DFT results

Within r²SCAN+rVV10, TlO(CH4N2)(CH4PO3N2)(CH5PO3N2)2(OH)2 [#1] is found to have a shear elastic modulus of 10 GPa and a Young modulus of 27 GPa.
Within DFT (r2SCAN), Mg7Ag2 [P-3m1] is found to have a shear elastic modulus of 21 GPa and a Young modulus of 56 GPa.